| Crystal | Space group | Functional | Volume [Å³/atom] |
|---|---|---|---|
| AuSbSe2 | R-3m | vdW-DF-C09 | 30 |